Simulation summary

The reaction HfH* + F* + H2(g) → HfH2* + HF(g) at a top Hf atom (originally bonded to 6 F) on HfF4 in amorphous form (periodic surface cell, 1.39 nm² in area) was studied in rev-vdW-DF2//r²SCAN+rVV10 (remark: not checked against measurements; one site of one small amorphous model), where its reaction energy for uptake of the ligand equals 1.64 eV.
Within ωB97M-V//r²SCAN+rVV10, the reaction Y(hfac)* + Hhfac(g) → Y(hfac)2* + H* (on O) at a top Y atom (originally bonded to 5 O) on Y2O3 (bixbyite), (111) surface, no adsorbates (periodic surface cell, 1.94 nm² in area) (remark: not checked against measurements; a state may be metastable) is found to have a reaction energy for uptake of the ligand of -2.33 eV.
The reaction Al(C2H5)* + F* + C2H6(g) → Al(C2H5)2* + HF(g) at a top Al atom (originally bonded to 5 F) on fivefold-coordinated site on the α-AlF3 (01-12) surface (periodic surface cell, 1.92 nm² in area) was studied in HSE06-D3(BJ)//r²SCAN+rVV10 (remark: not checked against measurements; a state may be metastable), where its reaction energy for uptake of the ligand equals 3.80 eV.
The reaction Zn* + TMEDA(g) → Zn(TMEDA)* (TMEDA = tetramethylethylenediamine) at a top Zn atom (originally bonded to 5 F) on ZnF2(110) (periodic surface cell, 1.65 nm² in area) was studied in RPBE//r²SCAN+rVV10 (remark: not checked against measurements), where its reaction energy for uptake of the ligand equals -0.29 eV.